Computed values

Formula	Case	Theory	Remark	Result
coherent, periodic (001) multilayer of perovskite-phase SrTiO3 and BaZrO3	2 and 2 cation planes in turn, stress-free, space group Pc, pseudocubic axes a ≤ b	DFT-PBEsol	not checked against measurements	cell parameter a 4.076 Å; cell parameter along the b axis 4.076 Å; unit-cell dimension c 4.013 Å; Vf.u. 66.67 Å3; average inter-octahedral bond angle at the shared anions 166.1 °; largest departure of a unit-cell angle from 90° 0.3 °
SiCl2I2 adsorbed on CsCl-type RuSi(110) with Ru/Si termination	-	optB88-vdW//rev-vdW-DF2	the same calculation in rev-vdW-DF2 missed its lab check; some starts fell apart, so it may be short-lived	adsorption energy E_ads (negative = bound) -1.09 eV; formation energy ΔEf with respect to gaseous HCl, SiH4, HI and H2 -4.04 eV